Calculated properties

* CdHgZn2Se4 (cadmium mercury zinc selenide) (space group Pm), neutral Zn vacancy (V(Zn)) (site 2 of 2), periodic cell with 32 atoms: DFT-r2SCAN average displacement of first-nearest-neighbor atoms away from the defect site -0.049 Å, largest displacement magnitude among host-lattice atoms 0.235 Å
* SnIn2GeTe4 (space group P2/m), neutral Sn antisite on the Ge site (Sn(Ge)), periodic cell with 32 atoms: DFT-r2SCAN average displacement of first-nearest-neighbor atoms away from the defect site 0.086 Å, largest displacement magnitude among host-lattice atoms 0.087 Å
* CrNiP (chromium nickel phosphide) (space group P-62m), neutral P vacancy (V(P)) (3-fold site), periodic cell with 27 atoms: DFT-PBEsol average displacement of first-nearest-neighbor atoms away from the defect site -0.089 Å, largest displacement magnitude among host-lattice atoms 0.097 Å
* Ca3Cu7Ga2 intermetallic (space group C2/m), neutral Ca vacancy (V(Ca)) (20-fold site), periodic cell with 36 atoms: DFT-r2SCAN average displacement of first-nearest-neighbor atoms away from the defect site -0.057 Å, largest displacement magnitude among host-lattice atoms 0.405 Å
* AgCu5P (silver copper phosphide) (space group P4/mmm), neutral Cu antisite on the P site (Cu(P)), periodic cell with 28 atoms: DFT-r2SCAN average displacement of first-nearest-neighbor atoms away from the defect site 0.054 Å, largest displacement magnitude among host-lattice atoms 0.115 Å
* Al2AsSb (space group Pmm2), neutral Al antisite on the As site (Al(As)) (site 2 of 2), periodic cell with 48 atoms: DFT-r2SCAN average displacement of first-nearest-neighbor atoms away from the defect site 0.068 Å, largest displacement magnitude among host-lattice atoms 0.104 Å
* In2GeSTe2 (space group P3m1), neutral Te vacancy (next to 6 In), 24-atom cell: DFT-r2SCAN average displacement of first-nearest-neighbor atoms away from the defect site -0.445 Å, largest displacement magnitude among host-lattice atoms 2.002 Å
* V5B2P (space group I4/mcm), neutral P-on-V antisite (14-fold site), 32-atom cell: DFT-r2SCAN average displacement of first-nearest-neighbor atoms away from the defect site 0.003 Å, largest displacement magnitude among host-lattice atoms 0.146 Å
* KNaSn2Cl6 (space group R3), neutral Sn vacancy (6-fold site), 40-atom cell: DFT-PBEsol average displacement of first-nearest-neighbor atoms away from the defect site 0.075 Å, largest displacement magnitude among host-lattice atoms 1.144 Å
* Au4Al intermetallic (space group I4/m), neutral Al vacancy (V(Al)), periodic cell with 25 atoms: DFT-PBEsol average displacement of first-nearest-neighbor atoms away from the defect site -0.100 Å, largest displacement magnitude among host-lattice atoms 0.102 Å
* Hf3Ta2NbC6 (hafnium tantalum niobium carbide) (space group P-1), neutral Nb antisite on the Hf site (Nb(Hf)) (site 1 of 2), periodic cell with 24 atoms: DFT-r2SCAN average displacement of first-nearest-neighbor atoms away from the defect site -0.018 Å, largest displacement magnitude among host-lattice atoms 0.019 Å
* K2Cr2O7 (space group C2/c), neutral O vacancy (site 4 of 4), 44-atom cell: DFT-HSE06 average displacement of first-nearest-neighbor atoms away from the defect site 0.283 Å, largest displacement magnitude among host-lattice atoms 0.334 Å
* PtAu2Cu3 intermetallic (space group C2/m), neutral Pt antisite on the Au site (Pt(Au)) (site 2 of 3), periodic cell with 36 atoms: DFT-r2SCAN average displacement of first-nearest-neighbor atoms away from the defect site -0.027 Å, largest displacement magnitude among host-lattice atoms 0.048 Å
* MgPtAl5 intermetallic (space group P4/mmm), neutral Al antisite on the Mg site (Al(Mg)), periodic cell with 28 atoms: DFT-r2SCAN average displacement of first-nearest-neighbor atoms away from the defect site -0.036 Å, largest displacement magnitude among host-lattice atoms 0.106 Å
* Sn3Ge13 (space group Cm), neutral Sn vacancy (site 1 of 3), 48-atom cell: DFT-r2SCAN average displacement of first-nearest-neighbor atoms away from the defect site -0.520 Å, largest displacement magnitude among host-lattice atoms 0.593 Å
* ZrW2MoS8 (zirconium tungsten molybdenum sulfide) (space group Cm), neutral W vacancy (V(W)), periodic cell with 24 atoms: r2SCAN+D3(BJ) average displacement of first-nearest-neighbor atoms away from the defect site 0.051 Å, largest displacement magnitude among host-lattice atoms 0.460 Å
* Mn3CuAl4 (space group P4/mmm), neutral Mn vacancy (site 2 of 2), 32-atom cell: DFT-r2SCAN average displacement of first-nearest-neighbor atoms away from the defect site -0.021 Å, largest displacement magnitude among host-lattice atoms 0.047 Å
* Cs2GeSe4 (space group P-1), neutral Se vacancy (V(Se)) (site 1 of 3), periodic cell with 28 atoms: DFT-r2SCAN average displacement of first-nearest-neighbor atoms away from the defect site -0.258 Å, largest displacement magnitude among host-lattice atoms 0.315 Å
* Ga9NAs8 (space group P31m), neutral Ga vacancy (V(Ga)) (site 2 of 4), periodic cell with 36 atoms: DFT-r2SCAN average displacement of first-nearest-neighbor atoms away from the defect site -0.299 Å, largest displacement magnitude among host-lattice atoms 0.307 Å
* Ti2Pd2InSb (titanium palladium indium antimonide) (space group Fdd2), neutral Pd antisite on the In site (Pd(In)), periodic cell with 24 atoms: DFT-r2SCAN average displacement of first-nearest-neighbor atoms away from the defect site -0.021 Å, largest displacement magnitude among host-lattice atoms 0.103 Å
* In2SnMoO8 (indium tin molybdenum oxide) (space group Cmmm), neutral Sn antisite on the In site (Sn(In)), periodic cell with 24 atoms: DFT-r2SCAN average displacement of first-nearest-neighbor atoms away from the defect site -0.071 Å, largest displacement magnitude among host-lattice atoms 0.081 Å
* Nb2W2Ge3Si5 (space group Pmm2), neutral Nb vacancy (next to 2 Ge and 8 Si), 24-atom cell: DFT-r2SCAN average displacement of first-nearest-neighbor atoms away from the defect site -0.047 Å, largest displacement magnitude among host-lattice atoms 0.082 Å
* Y6Sb2As3Te (space group P-1), neutral Sb antisite on the As site (Sb(As)) (site 1 of 2), periodic cell with 36 atoms: DFT-r2SCAN average displacement of first-nearest-neighbor atoms away from the defect site 0.100 Å, largest displacement magnitude among host-lattice atoms 0.113 Å
* NaLiBe2P2 (space group P-3m1), neutral Li vacancy, 54-atom cell: DFT-r2SCAN average displacement of first-nearest-neighbor atoms away from the defect site -0.020 Å, largest displacement magnitude among host-lattice atoms 0.071 Å
* Ca3Rh8In intermetallic (space group Cm), neutral Ca antisite on the Rh site (Ca(Rh)) (site 4 of 4), periodic cell with 36 atoms: DFT-r2SCAN average displacement of first-nearest-neighbor atoms away from the defect site 0.077 Å, largest displacement magnitude among host-lattice atoms 0.169 Å
* Al2In2AsSb3 (space group P1), neutral Al vacancy (V(Al)) (next to 2 As and 2 Sb), periodic cell with 32 atoms: DFT-r2SCAN average displacement of first-nearest-neighbor atoms away from the defect site -0.145 Å, largest displacement magnitude among host-lattice atoms 0.344 Å
* Ta2MoRh9 intermetallic (space group P4/mmm), neutral Rh vacancy (V(Rh)) (site 2 of 4), periodic cell with 48 atoms: DFT-r2SCAN average displacement of first-nearest-neighbor atoms away from the defect site -0.043 Å, largest displacement magnitude among host-lattice atoms 0.091 Å
* Mg2Y3Au3Zn intermetallic (space group Cm), neutral Y antisite on the Mg site (Y(Mg)), periodic cell with 27 atoms: DFT-r2SCAN average displacement of first-nearest-neighbor atoms away from the defect site 0.073 Å, largest displacement magnitude among host-lattice atoms 0.144 Å
* TaFe4In (space group F-43m), neutral Ta-on-Fe antisite, 24-atom cell: DFT-PBEsol average displacement of first-nearest-neighbor atoms away from the defect site 0.039 Å, largest displacement magnitude among host-lattice atoms 0.080 Å
* Yb2O2S (space group P-3m1), neutral O vacancy, 30-atom cell: DFT-r2SCAN average displacement of first-nearest-neighbor atoms away from the defect site 0.205 Å, largest displacement magnitude among host-lattice atoms 0.272 Å
* In2Al2BAs5 (space group R3m), neutral In vacancy (site 2 of 2), 40-atom cell: DFT-r2SCAN average displacement of first-nearest-neighbor atoms away from the defect site -0.368 Å, largest displacement magnitude among host-lattice atoms 0.455 Å
* Cu7Al intermetallic (space group Fm-3m), neutral Al antisite on the Cu site (Al(Cu)) (next to 2 Al and 10 Cu), periodic cell with 32 atoms: DFT-r2SCAN average displacement of first-nearest-neighbor atoms away from the defect site 0.018 Å, largest displacement magnitude among host-lattice atoms 0.091 Å